Calculated properties

- monoclinic lithium thioindate (space group Pm): r²SCAN formation energy -1.11 eV per atom
- SrZn2 (space group Imma): r²SCAN formation energy -0.25 eV per atom
- hexagonal Ni1 Os1 Si1 (space group P-62m): r²SCAN formation energy -0.17 eV per atom
- orthorhombic Lu2 O4 Pb1 (space group Cmcm): HSE formation energy -2.79 eV per atom
- monoclinic Rh1 Si4 Zr4 (space group C2/m): r²SCAN formation energy -1.04 eV per atom
- triclinic Br3 Ir5 Se6 (space group P1): r²SCAN+rVV10 formation energy -0.23 eV per atom
- tetragonal Be5 Co3 Ni2 (space group P4/mmm): r²SCAN formation energy -0.31 eV per atom
- cubic Ga1 In3 P4 (space group P-43m): r²SCAN formation energy -0.40 eV per atom
- cubic Gd1 In1 Ni4 (space group F-43m): r²SCAN formation energy -0.34 eV per atom
- Cm3Pd2Ga5Al4 (space group C2/m): r²SCAN formation energy -0.63 eV per atom
- rhombohedral Au3 S4 Ta1 (space group R3): r²SCAN+rVV10 formation energy -0.36 eV per atom
- BeIF (space group C2221): HSE06+D3 formation energy -1.94 eV per atom
- orthorhombic Al1 Ca2 Co1 Ni2 (space group Cmcm): GGA-PBE formation energy -0.18 eV per atom
- tetragonal copper iron sulfide (space group I-42d): r²SCAN+rVV10 formation energy -0.53 eV per atom [expt.: formation enthalpy = -194.9 kJ/mol (chalcopyrite, 298.15 K)]
- tetragonal B2 Ir2 Li1 (space group I4/mmm): r²SCAN formation energy -0.35 eV per atom
- trigonal Au4 Mg1 Sn5 (space group P3m1): r²SCAN formation energy -0.20 eV per atom